formula  symmetry  system  functional  remark  result  experiment
YGaAl$_2$N$_4$  No. 111  neutral V$_{Y}$ defect, 32-atom supercell  MS2  -  theoretical gap between filled and empty levels 0.902 eV  -
AgSb$_2$AlSe$_5$  No. 156  -  r2SCAN+rVV10  doubtful: it includes the strain energy of another functional's geometry  formation energy -0.38 eV per atom  -
β-Zr$_2$N$_2$S  -  neutral Zr$_{i}$ defect, pure-element reservoirs, 40-atom supercell  PBE  doubtful: it includes the strain energy of another functional's geometry  formation energy 4.83 eV  -
hexagonal CdTe(11-20) surface  -  film thickness 13.8 Å  SCAN  -  ionization potential 5.55 eV  CdTe (F-43m): ionisation energy 5.8 eV
Nb$_2$Mo$_2$S$_5$Se$_3$  No. 156  Sb$_{Se}$ defect (site 3 of 3), 16.7% Sb doping  PBE+D3(BJ)  -  lattice constant a 3.243 Å; lattice constant c 24.91 Å; mean distance from the doped site to its 3 nearest neighbours 2.995 Å; change in volume per atom 0.406 %  -
CoPd$_3$Ni$_2$  No. 12  -  EAM (force field)  -  bulk modulus 167 GPa  -
Sc3InN4  P4/mmm  Si substituting for In, 1 in 4  PBEsol  -  lattice constant a 3.164 Å; lattice constant c 8.998 Å; mean distance from the doped site to its 6 nearest neighbours 2.057 Å; change in volume per atom -2.644 %  -
HfZrO4  P21/m  (010) surface, 7.1 Å film  PBEsol  -  theoretical band gap 3.49 eV  -